## amorphous indium zinc oxide with an atomic In:Zn ratio of 1:3, In atom (neighbours O at 2.07, 2.14, 2.15, 2.18 and 2.28 Å; H at 2.30 Å; nearest metal Zn at 2.97 Å; 2.3 Å from the defect) at an O vacancy holding two H (charge +1; as two H on metals; the missing O was bonded to 1 In and 3 Zn; nearest metals Zn at 1.9 Å, Zn at 2.1 Å, Zn at 2.2 Å, In at 2.4 Å and Zn at 3.0 Å)
LAK on r2SCAN geometries results
remark: a learned potential made the glass; the structure isn't a minimum in HSE06; this form is never the stable one in HSE06
Ns↑ − Ns↓ in the atom's PAW sphere: -0.001 electrons
atomic p spin population (PAW sphere): 0.000 electrons
d-projected spin population within the atomic PAW sphere: 0.002 electrons

## monoclinic ZrO2 (space group P21/c), C on O's site, charge +1, spin 1/2, on the O site with 3 Zr at a mean 2.09 Å, about C1 symmetry, nucleus: O with 4 Zr at 2.12 to 2.30 Å, 2.6 Å from the atom with the most spin
PBEsol on HSE06 geometries results
remark: this charge is never the stable one
isotropic ¹⁷O hyperfine constant A_iso: -6.83 MHz
oxygen-17 anisotropic hyperfine constant b, defined by A∥ = a + 2b: -3.21 MHz
integrated spin magnetization in the atom's Voronoi volume: 0.025 electrons

## In-doped Si3Ge (P-4m2, 2.08% of Si sites substituted, 7.5×10²⁰ cm⁻³), ordered alloy, periodic array of neutral dopants, site beside 2 Si and 2 Ge, at the undoped r2SCAN lattice, site symmetry mm2, no spin-orbit coupling
TASK on r2SCAN geometries results
remark: not checked against measurements; another form is close in energy, and other methods may prefer it
energy of the conduction valley at 0.33 of the way from Γ to Z relative to the band edge (undoped host): 0.254 eV
change on doping in the energy of the conduction valley at 0.33 of the way from Γ to Z relative to the band edge: 0.006 eV

## Cu2O(100) with 5.6 bridging OH per nm² (a model of copper's native oxide), carrying the product of O-H* + RuO4 → O-RuO3(OH)*, reaction RuO3(OH)* + H2 → RuHO3* + H2O, 1.43 nm² supercell
optB88-vdW//r2SCAN+rVV10 results
remark: not checked against measurements; its electronic state is in doubt; the precursor's own reaction is doubtful
reaction energy from the separated reactants to the adsorbed products: -0.43 eV
byproduct desorption energy, E_des: 0.52 eV

## α-cristobalite SiO2 (101) with silanol number αOH = 4.9 nm⁻² (single silanols), C atom (bonded to 3 H and N; one of 6 alike) of intact adsorbed Ga(NMe2)3, surface coverage 0.61 nm⁻²
HSE06 ΔSCF on r2SCAN+rVV10 geometries results
remark: not checked against measurements; at best metastable, as a reacted form is lower
core-level C 1s binding-energy shift (relative to C bonded to 3 H and N in gaseous Ga(NMe2)3): 0.22 eV

## hydroxylated (0001) surface of α-Al2O3 with a bridging OH density of 15.3 nm⁻², etch step *Al + *OH + HCl(g) → *Al-Cl + H2O(g) (HCl turning OH into H2O), 1.37 nm² surface cell
r2SCAN+rVV10 results
ZPE correction to the adsorption energy before reaction: 0.06 eV
ZPVE correction to ΔE_rxn (separated products relative to separated reactants): 0.02 eV

## bare non-crystalline InGaZnO4, Ta atom (in C10H30N5Ta; bonded to 5 N, and to O of the surface) of reacted Ta(NMe2)5 (split into C8H24N4Ta (on Ga and O) and C2H6N (on Ga)), surface coverage 0.86 nm⁻²
r2SCAN+rVV10 results
remark: one small patch, and a learned potential made the glass; other products may be lower
shortest Ta–N bond length: 1.99 Å
maximum Ta–N bond length: 2.58 Å
adsorbate–substrate bond distance d(Ta–O): 1.89 Å
height above the topmost non-hydrogen atom of the adsorbate-free surface: 1.4 Å

## gas-phase reaction MoOBr4 + NH3 → MoOBr3(NH2) + HBr
PBE0-D3(BJ) results
remark: not checked against measurements
ΔH(298 K) of reaction: 31.6 kJ/mol
ΔS of reaction at T = 298 K and p = 1 bar: 13 J/(mol K)

## gas-phase reaction In(NEtMe) → InH + MeN=CHMe
ωB97M-V//PBE0-D3(BJ) results
remark: not checked against measurements
ΔH(298 K) of reaction: 123.1 kJ/mol
Gibbs free energy of reaction at 298 K and 1 bar: 80 kJ/mol
Gibbs free energy of reaction at 500 K and 1 bar: 50 kJ/mol
Gibbs free energy of reaction at 700 K and 1 bar: 19 kJ/mol

## a-InGaZnO (In:Ga:Zn = 1:1:4), Zn atom (bonded to 3 O; 3.74 Å from the defect) at an O vacancy (charge 0; the missing O was bonded to 1 In, 1 Ga and 1 Zn; nearest metals In at 1.1 Å, Zn at 1.8 Å, Ga at 2.9 Å, Zn at 3.1 Å and Zn at 3.3 Å)
r2SCAN results
remark: such values missed their lab check; a learned potential made the glass
⁶⁷Zn quadrupole coupling C_Q (eQV_zz/h): 53.6 MHz
EFG asymmetry parameter η: 0.41

## reactant complex of the gas-phase protolysis Al(N(CH3)2)3 + CH3OH → Al(N(CH3)2)2(CH3O) + HN(CH3)2, S = 0
ωB97X-D3(BJ) results
relative entropy at 298 K and 1 bar (vs. separated reactants): -145.0 J/(mol K)
Hirshfeld partial charge summed over the first reactant's atoms: -0.27 e

## single Mo adatom on Cu(100) with Sb in a quarter of its top layer
r2SCAN+rVV10 results
remark: a lower site may have been missed; the adatom is metastable, as it's lower once it enters or rearranges the surface; the added element's arrangement is assumed
nearest-neighbor Cu distance at the lowest-energy site: 2.53 Å
adsorption height at the most stable site, measured from the clean surface's topmost atom: 1.40 Å
Bader charge in the ground-state adsorption site: 0.43 e
absolute Hirshfeld spin moment of the adatom at its most stable site: 3.98 Bohr magnetons

## surface reaction pentane-2,4-dionate(a) → CH3C(O)CC(CH3)O(a) + H(a) over Al/Rh-terminated RhAl(110), acac: acetylacetonate
rev-vdW-DF2 results
remark: not checked against measurements
reaction energy for separately adsorbed reactants and products: -0.16 eV

## the aqueous reaction HF + SiH2(OH)(SnH3) → SiH2F(OH) + SnH4, undissociated molecules at 1 mol/L in pure water, no explicit solvent
r2SCAN-D4/SMD//B3LYP-D4 results
remark: checked against only a few measurements; the continuum hydrates HF too weakly
Gibbs free energy of reaction at 25 °C: -127.7 kJ/mol

## CHC(CF3)O* fragmentation step giving CF3CO* + CH* on an Ir(211) slab
rev-vdW-DF2 results
remark: this method missed its lab check
ETS − EIS, with the adsorbed reactant as initial state: 0.89 eV

## gas-phase reaction SiI3OCH3 → SiHI3 + HCHO
transition-state theory on PBE0-D3(BJ) with Lindemann falloff results
remark: the same calculation in ωB97M-V missed its lab check on main-group rates
log10 of the rate constant in s⁻¹ at 300 °C in 100 Pa of N2: -15.6

## ordered Sc0.125Al0.875N (space group Cm), interstitial arsenic atom (As_i), ordered alloy
HSE06 results
remark: a lower state may be missing; the guest may have taken a host atom's site; this method missed its lab check
lower end of the stable charge-state range: -3 e

## wurtzite GaN alloyed with Sc at 66.7% of the cation sites, 0 GPa, Sc32Ga16N48 quasirandom supercell, single configuration
r2SCAN+rVV10 results
density: 4.413 g/cm3
effective polar phonon frequency (⊥ c): 534 cm-1
effective polar phonon frequency along c: 271 cm-1

## Al(Me-amd)(CH3)2 adsorbed on Al-terminated θ-CuAl2(001), Me-amd: N,N'-dimethylacetamidinate
detailed balance with unit sticking on rev-vdW-DF2 results
remark: this method missed its lab check on binding energies; some starts fell apart, so it may be short-lived
log10 k_des (s⁻¹) at 200 °C: 3.3
log10 k_des (s⁻¹) at 300 °C: 6.5
log10 k_des (s⁻¹) at 400 °C: 8.7

## titanium monocarbide (TiC) (space group Fm-3m), silver diffusion by exchange with a vacancy, C sublattice, paired with V_C, rich limits at the elemental references or the onset of spontaneous vacancy formation, other compounds not considered
r2SCAN results
remark: this method missed its lab check; diffusion in real samples may be far faster
Q with thermal equilibrium vacancies (Ti-rich limit): 3.00 eV
Q with thermal equilibrium vacancies (C-rich limit): 3.80 eV

## Te-doped 4H-SiC (P6₃mc, 3.0×10²¹ cm⁻³, 6.25% of C sites substituted), periodic supercell, dopant charge state q = 0, h site next to 4 Si, undoped r2SCAN cell parameters, site point group 3m, SOC not included
TASK on r2SCAN geometries results
remark: not checked against measurements; another form is close in energy, and other methods may prefer it; the valence band edge is ill-defined
doping-induced shift of the lowest VBM-derived level: -0.439 eV
spectral weight in the lowest-energy level arising from valence band edge splitting: 57 %
change in energy with doping of the next-to-lowest level arising from valence band edge splitting: 1.133 eV
spectral weight of the second-lowest VBM-derived level: 35 %

## the gas-phase dissociative ionization e⁻ + Si(iPr)F2 → Si(iPr)F⁺ + F + 2 e⁻
CCSD(T)//ωB97X-D3(BJ) results
remark: not checked against measurements
thermodynamic threshold energy at 0 K: 13.57 eV

## wurtzite-type GaN with zinc substituted on 25% and zirconium on 25% of the cation sites, 0 GPa, Ga24Zn12Zr12N48 quasirandom supercell, single configuration
r2SCAN results
remark: the same calculation in r2SCAN+rVV10 missed its lab check
basal-plane high-frequency permittivity ε∞,11, 3 ∥ c: 6.34
ion-clamped dielectric constant parallel to c: 6.48

## molybdenum (Mo) (space group Im-3m), H_i-N_i defect pair, separated by 2.09 Å, 1 host atom adjacent to both, 4 Mo around H, 4 Mo around N, 108-site supercell
RPBE on rescaled r2SCAN geometries results
remark: not checked against measurements; the interaction reaches far, so further shells and periodic images may matter
binding energy (positive for attraction): -0.325 eV